Computed values

At the r2SCAN+rVV10 level, V2NiSe6 (C2/m) shows an average QTAIM atomic volume of Ni of 12.8 Å³, an average QTAIM atomic volume of V of 9.3 Å³ and an average QTAIM atomic volume of Se of 24.5 Å³.
According to r2SCAN, PbSnP2O8 (P21/c) has an average QTAIM atomic volume of Pb of 22.6 Å³, an average QTAIM atomic volume of Sn of 9.5 Å³, an average QTAIM atomic volume of P of 2.8 Å³ and an average QTAIM atomic volume of O of 15.0 Å³.
According to r2SCAN, CsCl-type GdCd (Pm-3m) has an average QTAIM atomic volume of Gd of 21.9 Å³ and an average QTAIM atomic volume of Cd of 31.2 Å³.
According to r2SCAN+rVV10, Sb2AsSe2 (C2/m) has an average QTAIM atomic volume of Sb of 25.1 Å³, an average QTAIM atomic volume of As of 25.6 Å³ and an average QTAIM atomic volume of Se of 28.6 Å³.
According to r2SCAN, Ir2RuY5 (Pbam) has an average QTAIM atomic volume of Y of 16.8 Å³, an average QTAIM atomic volume of Ru of 34.8 Å³ and an average QTAIM atomic volume of Ir of 35.7 Å³.
According to r2SCAN, Sn2Sr3S7 (Pbam) has an average QTAIM atomic volume of Sr of 18.7 Å³, an average QTAIM atomic volume of Sn of 17.0 Å³ and an average QTAIM atomic volume of S of 29.6 Å³.
At the r2SCAN+rVV10 level, PuLi2Rb2Se4 (C2/m) shows an average QTAIM atomic volume of Rb of 28.5 Å³, an average QTAIM atomic volume of Li of 3.6 Å³, an average QTAIM atomic volume of Pu of 20.2 Å³ and an average QTAIM atomic volume of Se of 39.7 Å³.
At the r2SCAN+rVV10 level, C12H15ClN4O7 (P-1) shows an average QTAIM atomic volume of C of 7.7 Å³, an average QTAIM atomic volume of H of 3.2 Å³, an average QTAIM atomic volume of O of 18.0 Å³, an average QTAIM atomic volume of N of 14.8 Å³ and an average QTAIM atomic volume of Cl of 26.7 Å³.
At the r2SCAN level, Th2LiK3O6 (C2/m) shows an average QTAIM atomic volume of K of 19.3 Å³, an average QTAIM atomic volume of Li of 4.3 Å³, an average QTAIM atomic volume of Th of 18.5 Å³ and an average QTAIM atomic volume of O of 18.1 Å³.
At the r2SCAN level, Ba8Rh2Pd (C2/m) shows an average QTAIM atomic volume of Ba of 44.9 Å³, an average QTAIM atomic volume of Rh of 42.5 Å³ and an average QTAIM atomic volume of Pd of 46.3 Å³.
According to r2SCAN+rVV10, C14H14BrNO3 (P-1) has an average QTAIM atomic volume of C of 8.8 Å³, an average QTAIM atomic volume of H of 6.3 Å³, an average QTAIM atomic volume of O of 16.4 Å³, an average QTAIM atomic volume of N of 13.2 Å³ and an average QTAIM atomic volume of Br of 37.8 Å³.
At the r2SCAN level, V3PtC (Imma) shows an average QTAIM atomic volume of V of 9.4 Å³, an average QTAIM atomic volume of Pt of 23.6 Å³ and an average QTAIM atomic volume of C of 10.5 Å³.
According to r2SCAN, HfNb2Au6 (R-3m) has an average QTAIM atomic volume of Hf of 13.6 Å³, an average QTAIM atomic volume of Nb of 14.5 Å³ and an average QTAIM atomic volume of Au of 19.2 Å³.
At the r2SCAN+rVV10 level, Sn2Sr3As4 (P21/c) shows an average QTAIM atomic volume of Sr of 20.5 Å³, an average QTAIM atomic volume of Sn of 24.7 Å³ and an average QTAIM atomic volume of As of 38.6 Å³.
According to r2SCAN, Mg2VPt9 (P4/mmm) has an average QTAIM atomic volume of Mg of 4.9 Å³, an average QTAIM atomic volume of V of 8.9 Å³ and an average QTAIM atomic volume of Pt of 17.9 Å³.
According to r2SCAN, RuRhCa2O6 (P21/c) has an average QTAIM atomic volume of Ca of 11.0 Å³, an average QTAIM atomic volume of Rh of 11.5 Å³, an average QTAIM atomic volume of Ru of 9.9 Å³ and an average QTAIM atomic volume of O of 11.6 Å³.
At the r2SCAN level, BiCeOSe2 (P4/nmm) shows an average QTAIM atomic volume of Ce of 19.0 Å³, an average QTAIM atomic volume of Bi of 24.6 Å³, an average QTAIM atomic volume of O of 12.6 Å³ and an average QTAIM atomic volume of Se of 32.8 Å³.
According to r2SCAN+rVV10, C16H18O6 (P-1) has an average QTAIM atomic volume of C of 9.1 Å³, an average QTAIM atomic volume of H of 5.8 Å³ and an average QTAIM atomic volume of O of 15.6 Å³.
According to r2SCAN, BiRh2Ca5 (I4/mcm) has an average QTAIM atomic volume of Ca of 16.6 Å³, an average QTAIM atomic volume of Rh of 38.3 Å³ and an average QTAIM atomic volume of Bi of 61.0 Å³.
According to r2SCAN, Al2NbSc (P4/mmm) has an average QTAIM atomic volume of Sc of 11.1 Å³, an average QTAIM atomic volume of Nb of 21.4 Å³ and an average QTAIM atomic volume of Al of 19.1 Å³.
At the r2SCAN+rVV10 level, SnPu2Cl8 (C2/m) shows an average QTAIM atomic volume of Pu of 19.9 Å³, an average QTAIM atomic volume of Sn of 22.1 Å³ and an average QTAIM atomic volume of Cl of 28.5 Å³.
According to r2SCAN+rVV10, CsRbAl2I8 (R-3) has an average QTAIM atomic volume of Cs of 43.0 Å³, an average QTAIM atomic volume of Rb of 31.4 Å³, an average QTAIM atomic volume of Al of 6.7 Å³ and an average QTAIM atomic volume of I of 56.7 Å³.
At the r2SCAN+rVV10 level, Bi2In2Te5 (P-3m1) shows an average QTAIM atomic volume of Bi of 28.3 Å³, an average QTAIM atomic volume of In of 22.9 Å³ and an average QTAIM atomic volume of Te of 38.0 Å³.
According to r2SCAN, Ti2MoS4 (C2/m) has an average QTAIM atomic volume of Ti of 9.5 Å³, an average QTAIM atomic volume of Mo of 13.8 Å³ and an average QTAIM atomic volume of S of 21.8 Å³.